Simulation summary

Calculations on an In atom (bonded to 6 O; 3.75 Å from the defect) at interstitial H (charge +1; as a hydroxyl; nearest metals Zn at 2.5 Å, Zn at 2.5 Å, In at 2.7 Å, In at 2.7 Å and In at 2.8 Å) in indium zinc oxide (amorphous, 5 In per 1 Zn) with LAK on r2SCAN geometries (remark: such values missed their lab check, which had only other elements; a learned potential made the glass) yield a quadrupole coupling C_Q of ¹¹⁵In of 162 MHz.
With binary-encounter-Bethe (BEB) theory on G0W0 levels//ωB97X-D3(BJ), we obtain for gaseous Zn(NEt2) (name: (diethylamido)zinc) (remark: not checked against measurements) an electron-impact ionization rate coefficient (Maxwellian electrons, kT = 2 eV) of 9.2e-16 m³/s, an electron-impact ionization rate coefficient (Maxwellian electrons, kT = 3 eV) of 5.3e-15 m³/s, an electron-impact ionization rate coefficient (Maxwellian electrons, kT = 5 eV) of 2.8e-14 m³/s and an electron-impact ionization rate coefficient (Maxwellian electrons, kT = 10 eV) of 1.3e-13 m³/s.
Calculations on gaseous SbCl2 (name: antimony dichloride) with binary-encounter-Bethe (BEB) theory on G0W0 levels//ωB97X-D3(BJ) (remark: not checked against measurements) yield a total electron-impact ionization cross section at 10 eV of 0.215 Å², a total electron-impact ionization cross section at 12 eV of 0.627 Å², a total electron-impact ionization cross section at 15 eV of 2.48 Å², a total electron-impact ionization cross section at 20 eV of 5.47 Å², a total electron-impact ionization cross section at 30 eV of 9.12 Å² and a total electron-impact ionization cross section at 50 eV of 11.5 Å².
Calculations on hafnium diffusion via vacancies in Ru₂Al₃ in I4/mmm (Hf substituting for Ru together with an Ru vacancy as the initial state, whose lowest-energy solute-vacancy complex places Hf on an Al site) with r²SCAN (remark: not checked against measurements; the host rearranges differently round the pair and the lone vacancy) yield a solute-vacancy binding energy (positive if they attract) of 0.28 eV.
Calculations on titanium-doped Hf₀.₅Zr₀.₅O₂ in the polar Pca2_1 phase, Ti on 12.5% of cation sites (ε = +2% (biaxial), (001) film, Hf₁₄Zr₁₄Ti₄O₆₄ SQS supercell, uniform P reversal, oxygen moving across the cation planes via a Pbcm structure) with r2SCAN+rVV10 (remark: not checked against measurements) yield a switching barrier of 147.4 meV per formula unit, an energy of the reversed state relative to the start, with the dopants left in place of 0.7 meV per formula unit and a spontaneous polarization (half the charge switched along c) of 80.2 μC/cm².
Calculations on a carbon interstitial in α-arsenic tritelluride in C2/m with r2SCAN+rVV10 (remark: the spin is unsure; a lower state may be missing; this charge state isn't settled) yield a local moment on the C atom (charge +1, in its PAW sphere) of 0.21 μB.
With PBEsol (partly with r2SCAN force constants) + T-matrix, we obtain for germanium substituting for carbon in 3C-silicon carbide in F4̄3m (charge state +2, 2 unpaired electrons) (remark: not checked against measurements; the defect's scattering is probably a little low; a charged defect's resonance can depend on the cell's size; leaves out scattering by the defect's spin or reorientation; rough, as its electronic state depends on the k-points) a lowest resonant phonon-scattering frequency (sharp or broad, from the scattering phase shifts) of 4.3 THz.
Calculations on gaseous Si(CH3)2(N(CH3)2)(OC(CH3)(O)) with ωB97X-D3(BJ) yield a dipole moment of 1.59 D.
With PBEsol on HSE06 geometries, we obtain for Ta on Al's site in α-Al2O3 in R-3c (charge +1, spin 1/2, about C1 symmetry, nucleus: Al with 6 O at 1.85 to 1.98 Å, 3.59 Å from the atom with the most spin) (remark: the isotropic part lacks core polarization) an isotropic ²⁷Al hyperfine coupling a of 21.0 MHz and an axial ²⁷Al hyperfine coupling b (A∥ = a + 2b) of 1.16 MHz.
Calculations on Pd in place of one Ni atom 5.2 Å below the ferromagnetic Ni(100) surface with r2SCAN+rVV10 on rescaled rev-vdW-DF2 geometries (remark: the same calculation in rev-vdW-DF2 missed its lab check on pure metals) yield a substitution energy (Pd taken from solid Pd, Ni returned to ferromagnetic solid Ni) of 0.27 eV.
With LDA, we obtain for polar o-Hf₀.₅Zr₀.₅O₂ with 3.12% of the cations replaced by Ba and 1.56% of the O sites left vacant as compensation ((111) film, -2% biaxial strain, one Zr₁₆Hf₁₅BaO₆₃ SQS, lowest-barrier unconstrained switching path found, 32 f.u.) (remark: not checked against measurements) a switching barrier of 29.6 meV per formula unit.
Calculations on a regular Si-Si bond + F near the SiO₂/Si(001) interface (model 2) (1.9 Å from interface 1 on the Si side) with HISS (remark: one site in one model; a metastable level in HSE06; the passivant doesn't stay bonded at the defect; the defect moves or rebonds away from this site; its rebonding leaves an atom further out short of a bond; the same calculation in HSE06 missed its lab check) yield a transition level above valence band of Si (0/-1) of 1.21 eV.
Calculations on adsorbed acetylacetonate on Al-terminated NiAl(100) (1.0 nm² cell, acac: acetylacetonate) with rev-vdW-DF2 yield a work function (4.0 per nm²) of 2.98 eV and a mean Bader charge per adsorbate (4.0 per nm²) of -2.49 e.
Calculations on an ordered monolayer of the phosphonic acid C4H11O3P (R-PO(OH)2 → RPO3* + H2, R = butyl) on bare Rh(111) (3.22 molecules per nm², 1 per cell) with optB88-vdW on rev-vdW-DF2 geometries (remark: not checked against measurements; noisy by about 0.05 eV) yield a work function of the uncoated surface of 5.46 eV.
With HSE06 on r2SCAN+rVV10 geometries, we obtain for tetragonal (P42/nmc) Hf0.5Zr0.5O2 with Ce on 12.5% of the cation sites (clamped to the polar phase's (111) plane at -2% biaxial strain, in its own lowest orientation, one quasi-random Hf14Zr14Ce4O64 cell) (remark: not checked against measurements; the tetragonal cell is distorted, and is tetragonal only on average) a highest filled level relative to the polar Pca21 film's (aligned at the anions) of -0.15 eV and a lowest empty level relative to the polar Pca21 film's (aligned at the anions) of -0.09 eV.
Calculations on indium- and yttrium-codoped wurtzite AlN, with 8.33% and 8.33% of cation sites occupied, respectively (0 GPa, one Al₄₀In₄Y₄N₄₈ quasirandom supercell, spatially uniform +P to −P switching through P6_3/mmc) with r2SCAN+rVV10 (remark: not checked against measurements) yield a switching barrier of 263.5 meV per formula unit, an energy of the reversed state relative to the start, with the dopants left in place of 4.7 meV per formula unit and a spontaneous polarization (half the charge switched along c) of 125.4 μC/cm².
Calculations on the reaction Ga(C2H5)2* → GaC2H5* + H* + C2H4(g) (β-hydride elimination; the group's β H atom goes to a surface In atom that is bonded to its site) at two bonded surface atoms (In-H and As-Ga(C2H5)2) on otherwise unpassivated InAs(110) surface (1.57 nm² simulation cell) with transition-state theory on r2SCAN+rVV10 (remark: not checked against measurements) yield a log10 of the rate constant of crossing the barrier in s⁻¹ (400 °C) of 0.5, a log10 of the rate constant of crossing the barrier in s⁻¹ (550 °C) of 2.7 and a log10 of the rate constant of crossing the barrier in s⁻¹ (700 °C) of 4.3.
With RPBE//r2SCAN+rVV10, we obtain for the reaction OMe* → H2C=O* + H* (ligand's decomposition on a metal; following MeOH → OMe* + H) on unpassivated Co(0001) surface (0.84 nm² simulation cell) (remark: not checked against measurements) a reaction energy of 0.71 eV and a reaction energy (to the product, at the best site found) of 0.64 eV.
With PBEsol on HSE06 geometries, we obtain for F on O's site next to Lu on Hf's site in monoclinic HfO2 in P21/c (charge +1, spin 1/2, on the O site with 3 Hf at a mean 2.08 Å, about C1 symmetry, nucleus: Lu with 6 O at 2.14 to 2.38 Å and 1 F at 2.22 Å, part of the defect, 2.38 Å from the atom with the most spin) a net spin on the atom (in its Voronoi cell) of 0.010 electrons.
Calculations on a Zn atom (with a share of the trapped electrons; neighbours O at 1.97, 2.09 and 2.22 Å; nearest metal Zn at 2.39 Å; 3.76 Å from the defect) at interstitial H (charge -1; as a hydroxyl; nearest metals Ga at 2.4 Å, Zn at 2.5 Å, Zn at 3.1 Å, Ga at 3.1 Å and Zn at 3.2 Å) in gallium zinc oxide (amorphous, 2 Ga per 1 Zn) with LAK ΔSCF on r2SCAN geometries (remark: not checked against measurements; a learned potential made the glass; it may ionize in a larger cell; metals trap two of the electrons; without the cell's charged background, about 0.2 eV higher per unit of positive charge) yield a core-level Zn 2p binding-energy shift (relative to its element's mean in the defect-free film) of -0.30 eV.
With r2SCAN+rVV10, we obtain for the band of the Si-O stretch of OH bonded to Si (mixed with the motion of the slab's own bonds; 2 modes per cell) at the reacting site after the step O-MoCl4* + SiH4 → O-MoHCl3* + SiH3Cl (earlier: MoCl5 binds at O-H and loses Cl as HCl) on α-cristobalite SiO₂(101) with a single-silanol density of 4.9 nm⁻² (slab model with a cell area of 1.6 nm²) (remark: the product may have lower forms) a mean length of the stretching bonds of 1.621 Å.
Calculations on an oxygen monovacancy paired with magnesium substituting for zirconium in m-zirconium dioxide (charge -1, spin 1/2, on the O site with 3 Zr at a mean 2.09 Å, about C1 symmetry, nucleus: Zr with 7 O at 2.06 to 2.27 Å, 3.4 Å from the atom with the most spin) with r2SCAN on HSE06 geometries yield a net spin on the atom (in its Voronoi cell) of 0.010 electrons.
With r2SCAN on r2SCAN+rVV10 geometries, we obtain for V-doped 2H-WS₂ (P63/mmc) with 3.12% of W sites substituted (5.7×10²⁰ cm⁻³) (bulk layered structure, periodically repeated neutral impurities, r2SCAN+rVV10 lattice of the pure host, spin-orbit coupling not included) (remark: the same calculation in HSE06 missed its lab check) a calculated change in the band gap on doping (between the host-like band edges) of -0.042 eV.
Calculations on the gas-phase dissociation Co(C2Me2)(CO)2(NO)⁺ → Co(C2Me2)(CO)(NO) + CO⁺ (C2Me2: 2-butyne) with ωB97M-V//ωB97X-D3(BJ) (remark: not checked against measurements; spin-contaminated) yield a dissociation energy at 0 K of 8.15 eV.
With B3LYP-D4/C-PCM, we obtain for the second intermediate in the aqueous cleavage of the Si-Si bond of Si(OH)3-Si(SiH3)2GeH3 (a cluster model of SiGe) by HF2⁻ (3 further explicit waters, etchant at 1 mol/L, associative path; at this point: with the bond broken and a new group on the center) a Si-Si distance (bond to the leaving group) of 4.169 Å, a Si-F distance (new bond) of 1.608 Å and an angle between the new bond and the bond to the leaving group of 103 degrees.
With r²SCAN, we obtain for Ca migration by the vacancy mechanism in zinc-blende InP in F-43m (path: the lowest for long-range travel, on In's site, paired with a vacancy of In, charge -4) (remark: the pair may not be bound) a migration barrier of 1.71 eV.
Calculations on gold substituting for germanium in Ge₄Se₃S in P1̄ (chemically ordered alloy, 2i lattice site, coordination shell of 1 S and 2 Se with mean radius 2.53 Å) with r2SCAN+rVV10 yield a Bader charge of the Au atom (defect charge 0) of 0.10 e, a Bader charge of the Au atom (defect charge -1) of 0.02 e and a Bader charge of the Au atom (defect charge -3) of -0.31 e.
Calculations on fluorine substituting for oxygen in alpha-beryllium oxide (N↑ − N↓ equivalent to 1 μB at q = 0 and 0 μB at q = -1) with HSE06 + one-dimensional multiphonon theory (remark: one charge is never the lowest (negative U); near or past the s-wave limit, so it only shows fast capture; such values missed their lab check badly, and real capture can be far faster) yield a direct multiphonon capture cross-section at 300 K (electron capture at charge 0) of 1.4e-13 cm², a direct multiphonon capture cross-section at 150 K (electron capture at charge 0) of 2.1e-13 cm², a direct multiphonon capture cross-section at 450 K (electron capture at charge 0) of 1.1e-13 cm², a direct multiphonon capture coefficient at 300 K (electron capture at charge 0) of 2.2e-06 cm³/s and an activation energy of the capture cross-section near 300 K (electron capture at charge 0) of -0.02 eV.
With rev-vdW-DF2 with HSE06 band edges, we obtain for potassium substituting for aluminum in YAl₃N₄ in Cm (ordered alloy, Wyckoff position 2a, coordinated by 4 N at an average distance of 1.95 Å, chemical potentials referenced to the elemental phases) (remark: not checked against measurements) a formation energy with Fermi level in mid gap of 5.75 eV and a most stable charge with Fermi level in mid gap of -2 e.
Calculations on copper substituting for gallium in cubic gallium phosphide (charge 0, spin 1, about C3v symmetry, nucleus: P with 4 Ga at 2.36 to 2.37 Å, 5.98 Å from the atom with the most spin, mean of 3 alike) with DD-PBE0 on HSE06 geometries (remark: sensitive to the k-mesh) yield a net spin on the atom (in its Voronoi cell) of 0.021 electrons.
With r²SCAN, we obtain for an O atom (bonded to 2 In and 2 Ga; 3.25 Å from the defect) at interstitial H (charge -1; as a hydroxyl; nearest metals In at 2.5 Å, In at 2.5 Å, In at 2.5 Å, Ga at 2.9 Å and Ga at 3.1 Å) in amorphous In-Ga oxide (In:Ga = 1:2) (remark: such values missed their lab check; a learned potential made the glass; metals trap two of the electrons, and in HSE06 such forms are almost never as stable as charge +1; includes a lasting rearrangement of the glass) a quadrupole coupling C_Q of ¹⁷O of 2.87 MHz and a field-gradient asymmetry η of 0.70.
With r2SCAN on r2SCAN+rVV10 geometries, we obtain for the reaction Si-O + H2S → Si-SH + H-O of one molecule with one Si-O bond in PSG with a 1:8 P:Si atomic ratio (modeled as Si₃₂P₄O₇₄) (at a typical Si–O–Si linkage of 141°, breaking bond 1.62 Å, target Si bonded to 4 O, leaving O to 2 Si) (remark: barely checked against measurements; the glass is a bond-switching model; other bonds change too; probably about 0.2 eV too low, to judge by coupled cluster on molecules) a transition-state energy (relative to the free gas and the empty glass) of 2.73 eV and an activation barrier (from the molecule's lowest state beside the bond) of 1.95 eV.